DFT results

Task: estimate the DFT-r2SCAN result for Hf5N4 (R-3m).
Answer: surface energy of the most stable facet and termination in the N-rich limit 1.65 J m⁻²

Q: What does DFT-r2SCAN give for TiN?
A: The surface energy of the most stable facet and termination in the N-rich limit is 1.52 J m⁻² and the work function of the most stable termination of the lowest-energy surface in the N-rich limit is 2.74 eV.